PBE0-D3(BJ)/SMD//B3LYP-D4 with no outer waters predicts that the aqueous equilibrium [WO2(OH)2(H2O)2] + C2H4O3 ⇌ [WO(C2H2O3)(OH)2(H2O)] + 2 H2O (ligand, in any protonation state: glycolate) (remark: not checked against measurements, and ωB97M-V/SMD's mean absolute error on binding constants is 8.1 log units) has a log K at 25 °C of 5.1.

PBE0-D3(BJ)/SMD//B3LYP-D4 with 12 explicit outer waters predicts that the aqueous-phase ligand exchange between [Ge(OH)4] and C6H6O2 yielding [Ge(C6H4O2)(OH)2(H2O)] + H2O (ligand, in any protonation state: catecholate) (remark: not checked against measurements, and ωB97M-V/SMD's mean absolute error on binding constants is 1.8 log units) has a log K at 25 °C of 0.4.